| compound | symmetry | case | functional | result |
|---|---|---|---|---|
| InAlO3 | Pm-3m | - | AM05 | N(E) within ~0.2 eV of E_F 0.231 states/eV per atom |
| AuAg | Pm | +1.5% shear strain between [010] and [001] | DFT-PBEsol | N(E) within ~0.2 eV of E_F 0.258 states/eV per atom; strain energy 0.318 meV atom⁻¹; shear stress component 0.392 GPa |
| rock-salt LaSe | Fm-3m | - | DFT-PBE | N(E) within ~0.2 eV of E_F 0.640 states/eV per atom; average Fermi velocity 6.443 10⁵ m/s; shear modulus (VRH average) 31.60 GPa; VRH-averaged elastic modulus E 82.26 GPa; elastic stiffness c11 169.0 GPa; elastic stiffness c12 19.13 GPa |
| MnFeNi | P3m1 | uniaxial strain ∥ [0001]: -2.25%, transverse dimensions constant | optB88-vdW | N(E) within ~0.2 eV of E_F 1.328 states/eV per atom; average Fermi velocity 2.734 10⁵ m/s; strain energy 8.482 meV atom⁻¹; uniaxial stress σ (positive in tension) -11.76 GPa |